Calculated properties

* Li2TlBiCl6 [R-3, rhombohedral], magnesium substituting for lithium (MgLi), 1-in-6 replacement: SOGGA (remark: doubtful: it includes the strain energy of another functional's geometry) substitution energy E_sub 0.95 eV